[r²SCAN+rVV10] α-cristobalite SiO2(101) with 4.9 single silanols per nm², Si atom (in a molecule with no bond to the surface; bonded to O and 3 C) of intact adsorbed SiMe3(OH), coverage 0.61 per nm²: bonded Si–O distance = 1.69 Å, bonded Si–C distance = 1.86 Å, vertical distance above the highest heavy atom of the adsorbate-free surface = 2.5 Å
[r²SCAN+rVV10] Si0.5Ge0.5(100) passivated with OH on the Si end and H on the Ge end of every dimer, switching sides from one dimer to the next in the row, surface Si atom (bonded to O and 2 Ge, and to C of the adsorbate; 1.3 Å below the adsorbate-free surface's top heavy atom) beside reacted C2H4 (inserted into a surface Ge-Si bond), coverage 0.82 × 10¹⁴ cm⁻² (remark: one random arrangement of the alloy; other products may be lower): bonded Si–O distance = 1.66 Å, smallest bonded Si–Ge distance = 2.39 Å, maximum Si–Ge bond length = 2.40 Å, Si–C bond length to the adsorbate = 1.89 Å